Calculated properties

* tetragonal CdPbSn2S4 (P4/mmm): BLYP (remark: doubtful: the cell and its end members may not have kept one structure) enthalpy of mixing ΔH_mix from the Pm-3m end members Sn3CdS4 and Pb3CdS4 1.851 meV/atom